ωB97M-V//ωB97X-D3(BJ) predicts that gaseous VCl3I⁻ (anion of: trichloroiodovanadium) has a multiplicity of the most stable spin state of 3.
r²SCAN predicts that a free-standing 0.67 nm thick (111) film of Ir [Fm-3m] (3 atomic layers, with 7.8 Cl atoms/nm² adsorbed in an ordered layer on the top face, 300 K, current along [1-21]) (remark: not checked against measurements; the adsorbed atoms are so close that they probably repel and overlap) has a width-normalised ballistic conductance for a chemical potential shift of -0.2 eV of 14.3 G₀/nm, a width-normalised ballistic conductance for a chemical potential shift of -0.1 eV of 14.4 G₀/nm, a width-normalised ballistic conductance for a chemical potential shift of +0.1 eV of 14.4 G₀/nm and a width-normalised ballistic conductance for a chemical potential shift of +0.2 eV of 15.0 G₀/nm.
RPBE-D3//r²SCAN+rVV10 predicts that HCl on a-HfO2 with 6.7 F per nm² (coverage 0.84 per nm², reacted: split into Cl (on Hf) and H (on O), 1 Cl-H bond opened) (remark: not checked against measurements; one small patch, and a learned potential made the glass; the surface is metastable, as it has a lower form; other products may be lower) has a ΔE_ads, reactive, from the gas phase (exothermic < 0) of -1.15 eV.
DD-PBE0 on HSE06 geometries predicts that the F-Al pair (F_{i}–Al_{Si}) in quartz (SiO2) [P3_221, No. 154] (charge -1, spin 1/2, about C1 symmetry, nucleus: Al with 4 O at 1.70 to 1.83 Å, part of the defect, 1.83 Å from the atom with the most spin) has a ²⁷Al CQ of 12.3 MHz and a ∫(ρ↑ − ρ↓) dV over the atom's Voronoi cell of -0.003 electrons.
r²SCAN+rVV10 predicts that the reaction [C6H17N2Si]* + HfCl4 → Cl* + [C6H17N2Si]HfCl3* at a full inhibitor layer of bis(dimethylamino)dimethylsilane (bound by SiMe2(NMe2)2 → SiC6H17N2* + ½ H2; 2.0 per nm²) on bare Mo(110) slab (surface cell area 1.54 nm²) (remark: an unconfirmed saddle) has a reacting Hf-N distance at the transition state of 2.19 Å, a reacting Hf-Cl distance at the transition state of 3.19 Å and a reacting Cl-Mo distance at the transition state of 2.63 Å.
r²SCAN predicts that an O atom (bonded to 2 In, 1 Ga and 1 Zn; 2.65 Å from the defect) at an O vacancy holding two H (charge +2; as one H on metal and a hydroxyl; the missing O was bonded to 1 Ga and 2 Zn; nearest metals Ga at 1.8 Å, Zn at 2.5 Å, Zn at 2.8 Å, In at 3.1 Å and Ga at 3.7 Å) in low-density a-InGaZnO4 model with ρ = 4.75 g·cm⁻³ (remark: not checked against measurements; a learned potential made the glass; without the cell's charged background, about 0.2 eV higher per unit of positive charge; with the core hole its sign may differ) has a ΔEB(O 1s, initial state) with respect to the pristine-film O average of 0.63 eV and an O 1s binding energy shift without final-state effects, relative to the same atom in the absence of the defect of 0.26 eV.
HSE06-D3(BJ)//r²SCAN+rVV10 with a CCSD(T) cluster correction predicts that the reaction Cl* + H* → HCl(g) (recombinative desorption) at the two atoms of one dimer (Si-Cl and Si-H) on otherwise H-covered Si(001)-2×1 under +1.5% in-plane strain (2.44 nm² supercell) (remark: not checked against measurements; a bare dimer is flat rather than buckled in some state; on this stretched face a flat dimer may be lower) has a ΔE to the non-interacting products (reaction energy) of 2.95 eV.
transition-state theory on r²SCAN+rVV10 predicts that the reaction MoO2Cl2 → MoO2Cl2* (between the inhibitors) at a full inhibitor layer of (dimethylamino)trimethylsilane (bound by SiMe3(NMe2) → SiC5H14N* + ½ H2; 1.9 per nm²) on bare Ru(0001) slab (1.57 nm² supercell, gas pressure 10 Pa) (remark: not checked against measurements; a lower path may exist; from a constrained structure, not a true saddle; the inhibitors move aside, over an unknown barrier; the product can fall back, so it assumes a further step that takes 1 s; the top may be a constrained point on the way into the layer; with estimated vibrations) has a log₁₀ of the net reaction rate per surface site (s⁻¹) at 250 °C, side reactions ignored of 4.2, a log₁₀ of the net reaction rate per surface site (s⁻¹) at 400 °C, side reactions ignored of 3.8 and a log₁₀ of the net reaction rate per surface site (s⁻¹) at 550 °C, side reactions ignored of 2.5.
HSE06-D3//r²SCAN+rVV10 gives SiMeCl3 adsorbed on bare α-Al2O3(0001) (coverage 0.73 per nm², reacted: split into SiCH3Cl2 (on Al and O) and Cl (on Al), 1 Si-Cl bond opened) (remark: not checked against measurements; other products may be lower) a ΔE_ads, reactive, from the gas phase (exothermic < 0) of -2.70 eV.
r²SCAN+rVV10 gives polar orthorhombic (Pca21) Hf0.5Zr0.5O2 with S on 3.12% of the anion sites (stress-free, one quasi-random Hf16Zr16O62S2 cell) a crystallographic density of 8.195 g/cc and an ω_eff of the polar phonons of 300 1/cm.
PBE0-D3(BJ)//ωB97X-D3(BJ) predicts that the gas-phase dissociation MoO2Cl2(OMe2) → MoOCl2(OMe2) + O (remark: not checked against measurements) has a BDE at 0 K of 5.46 eV.
transition-state theory on r²SCAN+rVV10 gives the reaction [C4H7O]* + Mo(PhEt)2 → [C4H7O]Mo(PhEt)* + PhEt (Mo(PhEt)2 = bis(ethylbenzene)molybdenum) at a full inhibitor layer of butanal (bound by butanal → C4H7O* + ½ H2; 5.6 per nm²) on bare TiN(100) (1.78 nm² cell, gas at 10 Pa) (remark: not checked against measurements; a higher saddle may lie on the way; from a constrained structure, not a true saddle; with estimated vibrations) a log10 of the reactive uptake coefficient at 250 °C of -44.5.